First-principles data

[r²SCAN+rVV10] Co-doped m-HfO2 (P21/c), 3.12 cat% Co, with 1.56% compensating O vacancies, stress-free, one quasi-random Hf31CoO63 cell (remark: not checked against measurements): VRH bulk modulus = 195 GPa, modulus of rigidity (Hill average) = 99 GPa
[LDA] Hf0.5Zr0.5O2:(Lu,Ta) in the polar Pca2₁ phase, on 6.25% and 6.25% of cation sites respectively, stress-free, one quasi-random Hf14Zr14Lu2Ta2O64 cell (remark: not checked against measurements): VRH bulk modulus = 229 GPa, modulus of rigidity (Hill average) = 113 GPa
[r2SCAN] Hf0.5Zr0.5O2:(Al,Ta) in the polar Pca2₁ phase, on 3.12% and 3.12% of cation sites respectively, stress-free, one quasi-random Hf15Zr15AlTaO64 cell (remark: not checked against measurements): VRH bulk modulus = 202 GPa, modulus of rigidity (Hill average) = 107 GPa
[r²SCAN+rVV10] monoclinic (P21/c) ZrO2 with Fe on 6.25% of the cation sites and compensating vacancies on 1.56% of the O sites, stress-free, one quasi-random Zr30Fe2O63 cell (remark: not checked against measurements): VRH bulk modulus = 175 GPa, modulus of rigidity (Hill average) = 87 GPa
[r²SCAN+rVV10] polar orthorhombic (Pca21) Hf0.5Zr0.5O2 with Ti on 12.5% of the cation sites, stress-free, one quasi-random Hf14Zr14Ti4O64 cell (remark: not checked against measurements; uncertain, as one strain is very soft): VRH bulk modulus = 175 GPa, modulus of rigidity (Hill average) = 106 GPa
[r²SCAN+rVV10] t-Hf0.5Zr0.5O2:Pb (P42/nmc) with 6.25% Pb on the cation sublattice and 3.12% charge-compensating V_O on the O sublattice, stress-free, one quasi-random Hf15Zr15Pb2O62 cell (remark: not checked against measurements; the tetragonal cell is distorted, and is tetragonal only on average): VRH bulk modulus = 206 GPa, modulus of rigidity (Hill average) = 77 GPa
[HSE06] Bi-doped polar orthorhombic ZrO2 (Pca2₁) with Bi on 6.25% of cation sites and charge-compensating vacancies on 1.56% of O sites, stress-free, one quasi-random Zr30Bi2O63 cell (remark: not checked against measurements): VRH bulk modulus = 190 GPa, modulus of rigidity (Hill average) = 98 GPa
[LDA] polar orthorhombic (Pca21) HfO2 with Sn on 3.12% of the cation sites and uncompensated vacancies on 3.12% of the O sites, stress-free, one quasi-random Hf31SnO62 cell (remark: not checked against measurements): VRH bulk modulus = 222 GPa, modulus of rigidity (Hill average) = 112 GPa
[HSE06] polar orthorhombic (Pca21) ZrO2 with Ti on 3.12% of the cation sites, stress-free, one quasi-random Zr31TiO64 cell (remark: not checked against measurements): VRH bulk modulus = 191 GPa, modulus of rigidity (Hill average) = 105 GPa
[HSE06] polar orthorhombic (Pca21) Hf0.5Zr0.5O2 with In on 6.25% of the cation sites and Ta on 6.25% of the cation sites, stress-free, one quasi-random Hf14Zr14In2Ta2O64 cell (remark: not checked against measurements): VRH bulk modulus = 203 GPa, modulus of rigidity (Hill average) = 109 GPa
[r²SCAN+rVV10] HfO2 in the tetragonal P42/nmc structure with Sc replacing 3.12% of the cations and F replacing 1.56% of the anions, stress-free, one quasi-random Hf31ScO63F cell (remark: not checked against measurements): VRH bulk modulus = 191 GPa, modulus of rigidity (Hill average) = 54 GPa
[r2SCAN] Hf0.5Zr0.5O2:(Ga,Ta) in the polar Pca2₁ phase, on 12.5% and 12.5% of cation sites respectively, stress-free, one quasi-random Hf12Zr12Ga4Ta4O64 cell (remark: not checked against measurements; the polar phase is strongly distorted; uncertain, as one strain is very soft): VRH bulk modulus = 140 GPa, modulus of rigidity (Hill average) = 69 GPa
[r²SCAN+rVV10] polar orthorhombic (Pca21) ZrO2 with Ta on 6.25% of the cation sites and N on 3.12% of the anion sites, stress-free, one quasi-random Zr30Ta2O62N2 cell (remark: not checked against measurements): VRH bulk modulus = 212 GPa, modulus of rigidity (Hill average) = 110 GPa
[PBEsol] polar orthorhombic (Pca21) ZrO2 with Gd on 6.25% of the cation sites and compensating vacancies on 1.56% of the O sites, stress-free, one quasi-random Zr30Gd2O63 cell (remark: not checked against measurements): VRH bulk modulus = 207 GPa, modulus of rigidity (Hill average) = 93 GPa
[LDA] polar orthorhombic (Pca21) HfO2 with La on 6.25% of the cation sites and Ta on 6.25% of the cation sites, stress-free, one quasi-random Hf28La2Ta2O64 cell (remark: not checked against measurements): VRH bulk modulus = 228 GPa, modulus of rigidity (Hill average) = 111 GPa
[PBEsol] polar orthorhombic (Pca21) Hf0.5Zr0.5O2 with Ti on 25% of the cation sites, stress-free, one quasi-random Hf12Zr12Ti8O64 cell (remark: not checked against measurements): VRH bulk modulus = 155 GPa, modulus of rigidity (Hill average) = 91 GPa